DFT results

Q: What does LAK ΔSCF on r2SCAN geometries give for an O atom (neighbours Ga at 1.83 Å (which has 4 O), Zn at 1.90 Å (4 O), Ga at 1.96 Å (3 O); 2.8 Å from the defect) at interstitial H (charge -1; as H on metal; nearest metals Ga at 1.5 Å, Ga at 3.6 Å, Ga at 3.6 Å and Zn at 3.9 Å) in low-density amorphous InGaZnO4 (4.75 g/cm³) (remark: not checked against measurements; a learned potential made the glass; usually not the lowest form at this charge; without the cell's charged background, about 0.2 eV higher per unit of positive charge)?
A: The core-level O 1s binding-energy shift (relative to its element's mean in the defect-free film) is 0.69 eV.

Task: estimate the r2SCAN ΔSCF result for a F_O center in monoclinic HfO2 (P21/c, monoclinic) (charge +1, on the O site with 3 Hf at 2.04 to 2.14 Å, atom: O with 4 Hf at 2.10 to 2.29 Å, 4.2 Å from the defect) (remark: such values missed their lab check).
Answer: core-level O 1s binding-energy shift (relative to the same site in the perfect crystal) 0.45 eV, core-level O 1s binding-energy shift (relative to the mean over O's sites in the perfect crystal) 0.70 eV, initial-state part of the O 1s shift (relative to the same site in the perfect crystal) 0.42 eV and final-state (screening) part of the O 1s shift (relative to the same site in the perfect crystal) 0.03 eV

Task: estimate the PBEsol ΔSCF on HSE06 geometries result for an O atom (bonded to 2 Si at 1.62 to 1.65 Å with an angle of 149°; 1.6 Å from the defect's centre; 0.3 Å into the Si from the interface) at a regular Si-Si bond with added 2 F (charge 0; 0.6 Å into the Si from the interface) in a stack of SiO2 on Si(001) (model 3) (remark: atoms' shifts narrowly missed their lab check; one small model of the interface; atoms move off their sites).
Answer: core-level O 1s binding-energy shift (relative to the same atom without the defect) 0.48 eV, initial-state part of the O 1s shift (relative to the same atom without the defect) 0.20 eV and final-state (screening) part of the O 1s shift (relative to the same atom without the defect) 0.28 eV

Q: What does r2SCAN ΔSCF give for a Hf_Si center in alpha-quartz SiO2 (P3221, trigonal) (charge 0, atom: O with 2 Si at 1.62 to 1.63 Å, 3.4 Å from the defect) (remark: such values missed their lab check)?
A: The core-level O 1s binding-energy shift (relative to the perfect crystal) is 0.09 eV, the initial-state part of the O 1s shift (relative to the perfect crystal) is 0.17 eV and the final-state (screening) part of the O 1s shift (relative to the perfect crystal) is -0.08 eV.

Q: What does HSE06 ΔSCF on r2SCAN geometries give for an O atom (neighbours Zn at 1.99 Å (which has 3 O), In at 2.15 Å (6 O), In at 2.17 Å (6 O); 2.88 Å from the defect) at interstitial H (charge -1; as H on metal; nearest metals Zn at 1.6 Å, In at 1.8 Å, In at 3.0 Å, Ga at 3.2 Å and In at 3.2 Å) in amorphous In-Ga-Zn oxide (In:Ga:Zn = 4:1:1) (remark: not checked against measurements; a learned potential made the glass; usually not the lowest form at this charge; without the cell's charged background, about 0.2 eV higher per unit of positive charge)?
A: The core-level O 1s binding-energy shift (relative to its element's mean in the defect-free film) is -0.66 eV.

Task: estimate the HSE06 ΔSCF on r2SCAN geometries result for the F_i–O_i pair in Ge (at the measured lattice, charge +1, atom: O with 2 Ge at 1.78 to 1.83 Å, part of the defect) (remark: such values missed their lab check; one k-point can split like atoms by about 0.3 eV).
Answer: core-level O 1s binding-energy shift (relative to interstitial O at charge 0) 0.68 eV

Task: estimate the PBEsol ΔSCF on HSE06 geometries result for an O atom (bonded to 1 Ga at 1.90 Å, 1 In at 2.13 Å and 1 Hf at 2.17 Å; 3.6 Å from the defect's centre; 1.9 Å into the amorphous In3GaZn2O8 from the interface) at N on O's site with added H (charge +2; 1.6 Å into the amorphous In3GaZn2O8 from the interface) in a stack of amorphous HfO2 on an amorphous In3GaZn2O8 substrate (remark: atoms' shifts narrowly missed their lab check; one small model of the interface; includes a wider rearrangement of the stack; a lower structure may be missing).
Answer: core-level O 1s binding-energy shift (relative to the same atom without the defect) 0.03 eV, initial-state part of the O 1s shift (relative to the same atom without the defect) -0.02 eV and final-state (screening) part of the O 1s shift (relative to the same atom without the defect) 0.05 eV

Task: estimate the r2SCAN ΔSCF result for an O atom (bonded to 3 Hf at 2.04 to 2.18 Å; 2.5 Å from the defect's centre; 4.4 Å into the amorphous HfO2 from the electrode's outer plane) at interstitial O (4.3 Å into the amorphous HfO2 from the electrode's outer plane) in a stack of TiN(001)/a-HfO2/TiN(001) (+5.2 O/nm²) (remark: atoms' shifts narrowly missed their lab check; one small model of the interface; the stack has a lower, rebuilt form; includes a wider rearrangement of the stack; atoms move off their sites).
Answer: core-level O 1s binding-energy shift (relative to the same atom without the defect) -0.78 eV

Q: What does HSE06 ΔSCF on r2SCAN geometries give for an O atom (of a hydroxyl; neighbours In at 2.17 Å (which has 5 O), In at 2.34 Å (6 O), In at 2.59 Å (7 O); H at 0.980 Å; 0.98 Å from the defect) at interstitial H (charge +1; as a hydroxyl; nearest metals In at 2.7 Å, In at 2.7 Å, In at 2.9 Å, Ga at 2.9 Å and In at 3.0 Å) in amorphous In-Ga mixed oxide with a molar In-to-Ga ratio of 1:1 (remark: a learned potential made the glass; without the cell's charged background, about 0.2 eV higher per unit of positive charge)?
A: The core-level O 1s binding-energy shift (relative to its element's mean in the defect-free film) is 1.15 eV.

Q: What does HSE06 ΔSCF on r2SCAN geometries give for an O atom (neighbours Ga at 1.91 Å (which has 4 O), In at 2.15 Å (4 O), In at 2.23 Å (6 O), In at 2.30 Å (5 O); 2.61 Å from the defect) at an O vacancy holding one H (charge -1; as H on metal; the missing O was bonded to 3 In and 1 Ga; nearest metals In at 1.7 Å, Ga at 2.2 Å, In at 2.2 Å, Ga at 2.5 Å and Ga at 3.5 Å) in amorphous In-Ga mixed oxide with a molar In-to-Ga ratio of 2:1 (remark: not checked against measurements; a learned potential made the glass; metals trap two of the electrons, and in HSE06 such forms are almost never as stable as charge +1; without the cell's charged background, about 0.2 eV higher per unit of positive charge)?
A: The core-level O 1s binding-energy shift (relative to its element's mean in the defect-free film) is 0.19 eV.

Task: estimate the HSE06 ΔSCF on r2SCAN+rVV10 geometries result for an O atom (in ClMoO2; bonded to Mo, and to Ga of the surface; one of 2 alike) of the adsorbed product of the step MoO2Cl2 → MoO2Cl* + Cl* on bare GaAs(110) (coverage 0.74 per nm²) (remark: not checked against measurements; the product may have lower forms; less sure, as electrons probably drifted into a level that the hole pulls down).
Answer: core-level O 1s binding-energy shift (relative to O bonded to Mo in gaseous MoO2Cl2) -2.31 eV

Q: What does PBEsol ΔSCF on r2SCAN+rVV10 geometries give for an O atom (bonded to N) of intact adsorbed N2O on Ir(111) with a quarter monolayer of O adsorbed at fcc hollows in a (2×2) pattern (coverage = 0.98/nm2) (remark: not checked against measurements; at best metastable, as a reacted form is lower)?
A: The core-level O 1s binding-energy shift (relative to O bonded to N in gaseous N2O, after adding the adsorbate-free surface's work function) is -2.71 eV.

Q: What does HSE06 ΔSCF on r2SCAN geometries give for a V_O center in bixbyite In2O3 (Ia-3, cubic) (charge +2, atom: O with 4 In at 2.06 to 2.43 Å, 2.8 Å from the defect) (remark: such values missed their lab check)?
A: The core-level O 1s binding-energy shift (relative to the perfect crystal) is 0.88 eV.

Q: What does HSE06 ΔSCF on r2SCAN geometries give for an O atom (neighbours Ga at 1.90 Å (which has 4 O), Zn at 1.96 Å (4 O), In at 2.13 Å (5 O), Zn at 2.14 Å (4 O); 2.1 Å from the defect) at an O vacancy (charge +2; the missing O was bonded to 1 Ga and 2 Zn; nearest metals Zn at 2.0 Å, Ga at 2.1 Å, Zn at 2.3 Å, In at 3.5 Å and Ga at 3.6 Å) in amorphous mixed oxide of indium, gallium and zinc in the atomic proportions 4:2:3 (remark: not checked against measurements; a learned potential made the glass; without the cell's charged background, about 0.2 eV higher per unit of positive charge)?
A: The core-level O 1s binding-energy shift (relative to its element's mean in the defect-free film) is 0.56 eV.

Task: estimate the HSE06 ΔSCF on r2SCAN geometries result for a Mg_Al center in corundum (Al2O3) (charge -1, atom: O with 3 Al at 1.81 to 1.92 Å and 1 Mg at 1.95 Å, 1.9 Å from the defect) (remark: such values missed their lab check).
Answer: core-level O 1s binding-energy shift (relative to the perfect crystal) -0.87 eV

Task: estimate the HSE06 ΔSCF on r2SCAN geometries result for an O atom (neighbours Ga at 1.79 Å (which has 4 O), Zn at 1.91 Å (4 O), In at 2.16 Å (4 O); 3.14 Å from the defect) at an O vacancy holding one H (charge -1; as H on metal; the missing O was bonded to 1 In and 2 Ga; nearest metals Ga at 1.8 Å, Ga at 1.8 Å, In at 2.1 Å, Ga at 3.6 Å and Ga at 3.6 Å) in amorphous mixed oxide of indium, gallium and zinc in the atomic proportions 2:3:1 (remark: not checked against measurements; a learned potential made the glass; it may ionize in a larger cell; metals trap two of the electrons, and in HSE06 such forms are almost never as stable as charge +1; without the cell's charged background, about 0.2 eV higher per unit of positive charge).
Answer: core-level O 1s binding-energy shift (relative to its element's mean in the defect-free film) -0.66 eV